According to DFT-r2SCAN, Pb2TiNbO6 (space group P4/mmm) has a D(E) averaged from about 0.2 eV below to about 0.2 eV above E_F of 0.248 states/eV per atom.